DFT results

At the r²SCAN level, Ni3Pt4 [I4/mmm] shows a modulus of rigidity of 101 GPa and a modulus of elasticity of 266 GPa.
At the r2SCAN+U level, RuCoSr3O6 [C2/c] shows a volume of 13.6 Å³ per atom.
According to r2SCAN+U+rVV10, TiAsO3 [P-1] has a theoretical density of 4.15 g/cm3 and a signed distance to the hull of all other phases (positive above) of 175 meV atom⁻¹.
At the r²SCAN level, Ba2SiSb6 [R-3m] shows a magnetic moment of 0.00 μB per atom.